Calculated properties

Q: What does PBEsol ΔSCF on r²SCAN+rVV10 geometries give for a C atom (in C7H12NZr; bonded to 3 H and N; one of 2 alike) of the adsorbed product of the step O-Zr(C5H5)(NMe2)2* → O-ZrH(C5H5)(NMe2)* + MeN=CH2 (earlier: ZrCp(NMe2)3 binds at O-H and loses NMe2 as HNMe2) on α-cristobalite SiO2(101) with 4.9 single silanols per nm² (coverage 0.61 per nm²) (remark: not checked against measurements; the product may have lower forms)?
A: The ΔBE(C 1s) relative to C bound to 3 H and N in CpZr(NMe2)3 vapor is 0.04 eV.

Task: estimate the PBEsol ΔSCF on r²SCAN+rVV10 geometries result for a C atom (in C2H5; bonded to 2 H and C, and to Ir of the surface) of reacted ZnEt2 (split into C2H5Zn (on Ir) and C2H5 (on Ir)) on clean Ir(111) (surface concentration Γ = 0.98 nm⁻²) (remark: not checked against measurements; other products may be lower).
Answer: core-level C 1s binding-energy shift (relative to C bonded to 2 H, C and Zn in gaseous ZnEt2, after adding the adsorbate-free surface's work function) -0.97 eV

Task: estimate the HSE06 ΔSCF on r²SCAN+rVV10 geometries result for a C atom (in C2H5Zn; bonded to 3 H and C) of reacted ZnEt2 (split into C2H5Zn (on O) and C2H5 (on Al)) on bare α-Al2O3(0001) (coverage 0.73 per nm²) (remark: not checked against measurements; other products may be lower).
Answer: core-level C 1s binding-energy shift (relative to C bonded to 3 H and C in gaseous ZnEt2) 0.21 eV

Q: What does PBEsol ΔSCF on r²SCAN+rVV10 geometries give for a C atom (bonded to 2 H, C and Ru; one of 2 alike) of intact adsorbed tricarbonyl(2,3-dimethylbutadiene)ruthenium on (2×2)-O_hcp/Ru(0001) at θ_O = 0.25 (surface concentration Γ = 0.99 nm⁻²) (remark: not checked against measurements; at best metastable, as a reacted form is lower)?
A: The core-level C 1s binding-energy shift (relative to C bonded to 2 H, C and Ru in gaseous Ru(dmbd)(CO)3, after adding the adsorbate-free surface's work function) is -0.83 eV.

Q: What does PBEsol ΔSCF on r²SCAN+rVV10 geometries give for a C atom (bonded to 3 H and C; 2.5 Å above the adsorbate-free surface's top heavy atom; one of 2 alike) of intact adsorbed AlEt3 on Mo(110) with half a monolayer of O adsorbed at three-fold hollows in a (2×1) pattern (surface concentration Γ = 0.89 nm⁻²) (remark: not checked against measurements; at best metastable, as a reacted form is lower)?
A: The core-level C 1s binding-energy shift (relative to C bonded to 3 H and C in gaseous AlEt3, after adding the adsorbate-free surface's work function) is -0.98 eV.

Q: What does r²SCAN ΔSCF on r²SCAN+rVV10 geometries give for a C atom (bonded to 3 H and C; one of 2 alike) of intact adsorbed acetylacetone (enol) on fluorinated monoclinic HfO2(-111), with 18.3 F per nm² (coverage 0.76 per nm²) (remark: not checked against measurements; the surface is metastable, as it has a lower form; a bond of the surface opens)?
A: The shift in carbon 1s binding energy from that of carbon bonded to 3 H and one C and lying 1.50 Å from its heavy neighbour in gaseous acetylacetone (Hacac) is 1.45 eV, the initial-state part of the C 1s shift (relative to C bonded to 3 H and C in gaseous Hacac, 1.50 Å from its heavy neighbour) is 2.36 eV and the final-state (screening) part of the C 1s shift (relative to C bonded to 3 H and C in gaseous Hacac, 1.50 Å from its heavy neighbour) is -0.91 eV.

Task: estimate the PBEsol ΔSCF on r²SCAN+rVV10 geometries result for a C atom (bonded to H, 2 C and Mg; one of 4 alike) of intact adsorbed MgCp2 on pristine p(2×2)-reconstructed Si(100) with buckled dimers (surface concentration Γ = 0.85 nm⁻²) (remark: not checked against measurements; partly dissociated, with a bond stretched by over 18%; less sure, as electrons probably drifted into a level that the hole pulls down).
Answer: C 1s BE shift from Cp2Mg vapor (reference atom: C bonded to H, 2 C and Mg) -0.30 eV

Task: estimate the r²SCAN ΔSCF on r²SCAN+rVV10 geometries result for a C atom (bonded to 2 C and S) of intact adsorbed PhSH on clean Cu(111) (surface concentration Γ = 1.14 nm⁻²) (remark: not checked against measurements).
Answer: core-level C 1s binding-energy shift (relative to C bonded to 2 C and S in gaseous PhSH, after adding the adsorbate-free surface's work function) -1.04 eV, initial-state part of the C 1s shift (relative to C bonded to 2 C and S in gaseous PhSH, after adding the adsorbate-free surface's work function) 1.46 eV and final-state (screening) part of the C 1s shift (relative to C bonded to 2 C and S in gaseous PhSH, after adding the adsorbate-free surface's work function) -2.50 eV